DFT results

Ta3VC4 [Pm-3m] by PBEsol -> longitudinal sound speed in the polycrystalline material 7.040 km/s, isotropic aggregate VS 4.160 km/s, ΘD (elastic) 626.4 K